First-principles data

Li₂CdI₄ (space group C2/m) | LC-ωPBE | Debye temperature derived from elastic moduli: 128.6 K
RbInBr6 (space group P1) | PBEsol | Debye temperature derived from elastic moduli: 83.29 K